Calculations on polar orthorhombic (Pca21) Hf0.5Zr0.5O2 with Cd on 3.12% of the cation sites and compensating vacancies on 1.56% of the O sites (stress-free, one quasi-random Zr16Hf15CdO63 cell, uniform polarization reversal with oxygen crossing the cation planes, through Pbcm) with r2SCAN+rVV10 (remark: this method missed its lab check; real films switch at far lower fields) yield a forward-switching intrinsic E_c, from the steepest gradient of the energy–polarization path of 16.1 MV/cm and an ideal coercive field from the steepest point of the switching energy profile, backward of 16.1 MV/cm.
With DFT-LDA, we obtain for wz-GaN with a cation-site In concentration of 25% (stress-free, one quasi-random Ga36In12N48 cell, uniform polarization reversal through the layered hexagonal structure) (remark: the same calculation in r2SCAN+rVV10 missed its lab check; real films switch at far lower fields) a forward-switching intrinsic E_c, from the steepest gradient of the energy–polarization path of 38.2 MV/cm and an ideal coercive field from the steepest point of the switching energy profile, backward of 37.7 MV/cm.